crystal  space group  system  method  calculated energy gap [eV]  measured
Co3Si  Pmmn  (100) face, 7.9 Å thin film  LDA  0.00  bulk Co3Si (phase not stated): band gap = 0 eV (metallic, no gap)
Sr2ZnNBi  P21/m  (010) face, 8.4 Å thin film  HSE06  1.10  -